compound & symmetry & method & result \\
\hline
LiAmTi$_{2}$O$_{6}$ & Pmc2$_{1}$ & r2SCAN & energy above hull 15 meV/atom; cohesive energy 6.23 eV/atom; density 6.59 g/cm³; formation energy with spin-orbit coupling -3.216 eV/atom \\
MgMnHfS$_{4}$ & Imma & r2SCAN & elastic constant (C44) 35.4 GPa; elastic constant (C55) 35.4 GPa; elastic constant (C66) 13.8 GPa \\
Ca2ScCrO6 & P21/c & r²SCAN+U & Curie temperature 51 K; mean field temperature 67 K; Curie Weiss temperature 67 K; magnon bandwidth 58 meV; spin wave stiffness 155 meV Å²; exchange stiffness 0.55 pJ/m \\
PbAc2CoO6 & P21/c & r²SCAN+U shifted to the HSE06 gap & refractive index at 589 nm (at 19° from c) 2.31; refractive index at 589 nm (at 37° from b) 2.31; refractive index at 589 nm (at 35° from a) 2.32 \\
Sr2ZnBiP & P21/m & r²SCAN+rVV10 & gap slope with pressure -44.3 meV/GPa; calculated gap slope with log volume 1.55 eV; calculated least direct gap slope with log volume -2.60 eV; hydrostatic bulk modulus 35.1 GPa \\
EuAgP$_{4}$O$_{12}$ & P2$_{1}$/c & r2SCAN & net moment 0.33 μB per atom \\
CaCuScTe$_{2}$S & Cmcm & r²SCAN + SOC & valence spin splitting 0.00 meV; valence spin splitting coefficient α 0.00 eV Å; conduction spin splitting 0.00 meV; conduction spin splitting coefficient α 0.00 eV Å \\
NdPt & Cmcm & r2SCAN & wavelength (dip in reflectance) 700 nm; reflectance (dip in reflectance) 38 % \\
Ba2PtAg3Sn4 & P-4m2 & r2SCAN & states at the Fermi level 0.49 per eV per atom \\
BaIn$_{3}$Sn & Imm2 & r2SCAN & width of hyperbolic range 0.18 eV; mean interband ε2 from 800 to 2500 nm 29 \\
Ba$_{2}$RhO$_{4}$ & I4/mmm & r2SCAN & volume 15.3 Å³ per atom \\
MgIrSn & P4/nmm & r2SCAN & states at the Fermi level 0.39 per eV per atom \\
Pd$_{8}$Ge$_{2}$Si & C2/m & r2SCAN & reflectance (450 nm) 50 %; reflectance (550 nm) 55 %; reflectance (633 nm) 58 %; reflectance (650 nm) 57 % \\
InPO$_{4}$ & I4$_{1}$/amd & r2SCAN & bulk over shear modulus 2.41; longitudinal sound speed 6.90 km/s; transverse sound speed 3.57 km/s; mean sound speed 3.99 km/s; Debye temperature 534 K; minimum lattice thermal conductivity 1.6 W/(m K) \\
CaYNi & Cmcm & r2SCAN & resistivity times mean free path along worst axis 25.7 ×10⁻¹⁶ Ω m² \\
Rb$_{3}$Pu$_{3}$SnTe$_{8}$ & R-3m & r²SCAN+rVV10 & band centre from the Fermi level (filled shells, Sn 5s) -6.83 eV; electrons per atom (filled shells, Sn 5p) 2.1; electrons per atom (filled shells, Te 5s) 1.7; band centre from the Fermi level (filled shells, Te 5s) -10.39 eV; electrons per atom (filled shells, Te 5p) 4.5; band centre from the Fermi level (filled shells, Te 5p) -1.90 eV \\
Y2Pt8As & Amm2 & r2SCAN & reflectance (450 nm) 56 %; reflectance (550 nm) 58 %; reflectance (633 nm) 61 %; reflectance (650 nm) 62 % \\
SrPdAl & Pbcm & r2SCAN & field gradient Vzz (Sr) -7.00 ×10²¹ V/m²; field gradient's asymmetry (Sr) 0.20; quadrupole coupling size (Sr) 51.6 MHz; highest NQR line (Sr) 8.58 MHz; field gradient Vzz (Pd) 8.93 ×10²¹ V/m²; field gradient's asymmetry (Pd) 0.03 \\
Zr$_{2}$AgZn$_{2}$ & P4/mbm & r2SCAN & field gradient Vzz (Zn) -2.64 ×10²¹ V/m²; field gradient's asymmetry (Zn) 0.72; quadrupole coupling size (Zn) 7.79 MHz; highest NQR line (Zn) 2.16 MHz \\
Sr$_{2}$CaPbS$_{4}$ & P2/m & r²SCAN+rVV10 & volume 26.0 Å³ per atom \\
C$_{12}$H$_{9}$BrN$_{2}$ & P-1 & r²SCAN+rVV10 & electrons per atom (filled shells, C 2p) 2.7; band centre from the valence band top (filled shells, C 2p) -5.16 eV; electrons per atom (filled shells, H 1s) 0.7; band centre from the valence band top (filled shells, H 1s) -6.04 eV; electrons per atom (filled shells, N 2p) 3.3; band centre from the valence band top (filled shells, N 2p) -4.97 eV \\
C$_{30}$H$_{24}$N$_{4}$O$_{2}$ & P1 & r²SCAN+rVV10 & mean electron mass 9.60 electron masses \\
NpH$_{3}$F$_{9}$ & Cc & r²SCAN+rVV10 & volume 14.1 Å³ per atom \\
Sc$_{3}$ZnO & C2/m & r2SCAN & width of hyperbolic range 0.00 eV; mean interband ε2 from 800 to 2500 nm 35 \\
LiBaSbCl6 & P312 & r²SCAN + SOC & valence spin splitting 0.00 meV; conduction spin splitting 340 meV \\
LaAuBi2 & I4/mmm & r²SCAN+rVV10 & electrons per atom (filled shells, La 5d) 2.2; electrons per atom (filled shells, La 4f) 0.2; band centre from the Fermi level (filled shells, La 4f) -1.41 eV; electrons per atom (filled shells, Au 5d) 9.7; band centre from the Fermi level (filled shells, Au 5d) -4.59 eV; electrons per atom (filled shells, Bi 6s) 1.7 \\
MgMn$_{6}$(PO$_{4}$)$_{6}$ & P1 & r²SCAN+U & mean Bader charge (Mg) 1.78 e; mean Bader charge (Mn) 1.80 e; mean Bader charge (P) 3.87 e; mean Bader charge (O) -1.49 e \\
C$_{14}$H$_{13}$CuN$_{3}$OS & P-1 & r²SCAN+rVV10 & mean electron mass 17.00 electron masses \\
LuSn$_{2}$ & Cmcm & r2SCAN & interband ε2 (3 eV) 15; interband ε2 (5 eV) 7.9 \\
SrPtZn$_{2}$Sn & Imm2 & r2SCAN & colour CIELAB (L*) 86; colour CIELAB (a*) -1; colour CIELAB (b*) 8; colour CIELAB (C*) 8 \\
Ba$_{8}$P$_{3}$NBr$_{4}$ & R-3m & r²SCAN+rVV10 & energy above hull 36 meV/atom; cohesive energy 4.17 eV/atom; density 4.53 g/cm³ \\
La$_{2}$Pd$_{5}$Pt$_{5}$ & Pmmm & r2SCAN & unscreened plasma energy of free electrons 4.38 eV; least unscreened plasma energy over polarisations 3.68 eV; lowest plasmon 22.22 eV; plasmonic quality −ε1/ε2 at 633 nm 0.26; sunlight absorbed by an opaque piece 37 %; daylight through a 10 nm film 20 % \\